Calculated properties

Compound & Space group & Method & Remark & Result \\
\hline
F-43m LiAlGe(110) on I-42d CuInS2(101) & - & r2SCAN+rVV10 & - & interface separation energy 1.30 J m⁻²; closest atomic contact across the interface 2.32 angstrom; interface dipole barrier -0.942 eV \\
Pm-3n V3Sn(111) on P63mc CdS(10-10), fit 2 & - & r2SCAN+rVV10 & this method failed a lab check: work of separation & interface separation energy 2.27 J m⁻² \\
CoBe$_3$ & I4/mmm, No. 139 & r2SCAN+rVV10 & - & atomic volume 8.3 A^3/atom \\
cubic TiW(110) [bcc (110)] on cubic BP(110) & - & r2SCAN+rVV10 & - & closest atomic contact across the interface 2.25 angstrom; interface dipole barrier -0.446 eV \\
Pb3Tc on amorphous Al2O3 & - & r²SCAN & a learned potential made the glass; this method failed a lab check: effective work function on HfO₂ & gate electrode EWF 4.11 eV \\
P-3m1 PtTe2(0001) on Pmn21 Cu3AsS4(010) & - & r2SCAN+rVV10 with HSE06 band edges & this method failed a lab check: a barrier's change between two metals on one substrate & n-type Schottky barrier 0.212 eV; p-type Schottky barrier 0.758 eV \\
Al0.1875Ga0.8125N/Al0.6875Ga0.3125N on Al0.1875Ga0.8125N(0001) & - & HSE06 + spin-orbit coupling & this method failed a lab check: barrier for holes & VBM of Al$_{0.1875}$Ga$_{0.8125}$N relative to Al$_{0.6875}$Ga$_{0.3125}$N 0.321 eV \\
P2/c ScNbO4(010) on R-3c AlF3(01-12) & - & r2SCAN+rVV10 with HSE06 band edges & - & VBM of ScNbO$_4$ relative to AlF$_3$ 3.03 eV; CBM of ScNbO$_4$ relative to AlF$_3$ -2.58 eV \\